Calculated properties

Formula  Space group  System  Method  Remark  Result
NbPt2S6  C2/m, #12  -  rVV10  -  lowest optical phonon at the zone centre (negative if imaginary) -99.95 cm⁻¹
Sc4Ti2MgZnN2  I4/mmm, #139  -  PBEsol  -  lowest optical phonon at the zone centre (negative if imaginary) 41.94 cm⁻¹
BaCu2GeS4  P3121, #152  -  r2SCAN  -  lowest optical phonon at the zone centre (negative if imaginary) 48.51 cm⁻¹; mean electronic relative permittivity 7.027; long-wavelength refractive index (mean over directions) 2.651
β-HfMo2O8  C2/c, #15  under uniaxial strain of -1.5% in the [100] direction  PBEsol  -  lowest optical phonon at the zone centre (negative if imaginary) 66.87 cm⁻¹
BaPdTe2O6  C2/c  -  r2SCAN  -  lowest optical phonon at the zone centre (negative if imaginary) 35.31 cm⁻¹; mean electronic relative permittivity 3.968; long-wavelength refractive index (mean over directions) 1.992
La2Rh  R-3m, #166  (0001) in-plane biaxial strain of -2.4%, no out-of-plane cell relaxation  r2SCAN  -  lowest optical phonon at the zone centre (negative if imaginary) 58.45 cm⁻¹
RbKPtF6  P312, #149  -  r2SCAN  -  lowest optical phonon at the zone centre (negative if imaginary) -41.45 cm⁻¹
Lu2Pd2Si  Immm, #71  -  PBEsol  -  lowest optical phonon at the zone centre (negative if imaginary) 93.22 cm⁻¹
RbHS  Cmcm  at 3 GPa, started as Cmcm  PBEsol  -  lowest optical phonon at the zone centre (negative if imaginary) 55.28 cm⁻¹; mean electronic relative permittivity 3.405; long-wavelength refractive index (mean over directions) 1.845
Al4AsSb3  Amm2, #38  -  PBEsol  -  lowest optical phonon at the zone centre (negative if imaginary) 46.07 cm⁻¹; mean lattice thermal conductivity at 300 K 28.55 W/(m K); mean lattice thermal conductivity at 300 K with a single isotope of each element 29.00 W/(m K)
Ru2Co2Ni  P2/m, #10  -2% isotropic strain within the (001) plane  PBEsol  -  lowest optical phonon at the zone centre (negative if imaginary) 93.53 cm⁻¹
Li2TlBiBr6  R-3, #148  -  PET-OMat-S (machine-learned potential)  -  lowest optical phonon at the zone centre (negative if imaginary) 28.06 cm⁻¹
YScIn2N4  P4mm  +1% biaxial strain in the (001) plane  r2SCAN  doubtful: two programs disagree under PBEsol  lowest optical phonon at the zone centre (negative if imaginary) 79.09 cm⁻¹
Pt5S3Se5Te2  P3m1, #156  -3% isotropic strain within the (0001) plane  rVV10  -  lowest optical phonon at the zone centre (negative if imaginary) 11.03 cm⁻¹
TiPS  Immm, #71  -  HSE06  -  lowest optical phonon at the zone centre (negative if imaginary) 150.3 cm⁻¹
Mg2Ir3Sb  P-3m1, #164  -  PBEsol  -  lowest optical phonon at the zone centre (negative if imaginary) 104.1 cm⁻¹; resistivity from phonons at 300 K (in the basal plane) 26.01 μΩ cm; resistivity from phonons at 300 K (along c) 18.74 μΩ cm; electron-phonon coupling constant λ 0.332; electrons' mean free path at 300 K 19.43 nm